Simulation summary

1. C10H10N4 (space group P2_12_12, #18): r2SCAN+rVV10 mean Bader charge (C) 0.45 e, mean Bader charge (H) 0.07 e, mean Bader charge (N) -1.29 e